At the HISS level, a (10-11)-oriented surface of Pd$_{2}$PtTe$_{6}$ (R-3, No. 148) (11.3 Å thick layer) shows a density of states within about 0.2 eV of the Fermi level of 0.281 states/eV per atom. According to PBEsol, C$_{3}$NbTa$_{2}$ (P-3m1, No. 164) has a density of states within about 0.2 eV of the Fermi level of 0.318 states/eV per atom.